With HSE06, we obtain for substitutional Ga on the S site (site 2 of 3) in V5S8 (#12) (1 in 16) a density of states within about 0.4 eV of the Fermi level of 0.018 states/eV per atom, a net spin moment of the cell of 21 μB and a largest spin moment on one atom of 2.344 μB. With HSE06, we obtain for CsKMg2As2 (P4mm) a volume of 30 Å³ per atom. Calculations on ScPd6Sb (P4/mmm) with r²SCAN yield a lattice constant a of 5.633 Å, a lattice constant c of 4.024 Å, a density of 10.47 g/cm³, a mean distance to the nearest neighbour of 2.799 Å and a mean distance from Sb to its 12 nearest neighbours of 2.838 Å. With MACE-MPA-0 (machine-learned potential), we obtain for the (010) facet of Pd6ZnIn5 (#12) (20.5 Å film) a surface energy of 0.6 J/m². With HSE06, we obtain for a neutral Mo vacancy in NbMoNi2Al4 (P-4m2) (32-atom cell) a density of states within about 0.4 eV of the Fermi level of 0.562 states/eV per atom. Calculations on the (100) surface of TiBi4 (P4/mcc) (13.9 Å film) with HSE06 (remark: doubtful: it includes the strain energy of another functional's geometry) yield a surface energy of 0.2 J/m². Calculations on substitutional Ag on the Ni site in SrNi2Zn3 (#191) (1 in 12) with r²SCAN yield a substitution energy of 0.2 eV. Calculations on the (100) facet of Sr2Ni3 (#71) (4.2 Å film) with LDA yield a density of states within about 0.2 eV of the Fermi level of 1.938 states/eV per atom. Calculations on substitutional Hf on the Mo site in A15 Mo3Si (8.33% Hf) with r²SCAN yield a lattice constant a of 4.917 Å, a mean distance from the doped site to its 14 nearest neighbours of 2.873 Å and a change in volume per atom of 1.958 %. Calculations on Mo3Ni (#223) with PBEsol yield a density of states within about 0.4 eV of the Fermi level of 1.071 states/eV per atom. Calculations on In3GaN2As2 (#8) with PET-OMAD-S+D3(BJ) (machine-learned potential) yield a shear modulus (Hill average) of 36.86 GPa, a Young's modulus (Hill average) of 97.60 GPa, a Poisson's ratio (Hill average) of 0.324, a Vickers hardness (empirical estimate) of 5.566 GPa, a longitudinal speed of sound in a polycrystal of 4.702 km/s and a transverse speed of sound in a polycrystal of 2.401 km/s. Calculations on the (010) surface of AgAu3Sn (C2/c) (14.8 Å film) with optB88-vdW yield a density of states within about 0.2 eV of the Fermi level of 0.278 states/eV per atom.